We ran PET-OMAD-S (machine-learned potential) on Al1 Ga1 P2 (P$\bar{4}$m2) (uniaxial [110] strain of -2.25%) and found that its average volume per atom is 20.1 Å³ per atom.
When Fe6 Sn1 Zn1 (P2/m) is calculated with MACE-MPA-0 (machine-learned potential) (remark: without LO-TO splitting), the highest Γ-point phonon frequency is 266 cm-1.
When Br1 N2 O1 (R$\bar{3}$m) is calculated with rev-vdW-DF2, the average volume per atom is 14.3 Å³ per atom.
When K1 O6 Sc1 Ti2 (P4/mmm) is calculated with DFT-PBE (remark: doubtful), the hole conductivity effective mass (directional harmonic mean) is 1.158 m_0.